Computed values

We ran LDA on Li7O2Cl3 (I4/mmm) (remark: doubtful: it includes the strain energy of another functional's geometry) and found that its E_form is -2.06 eV atom⁻¹.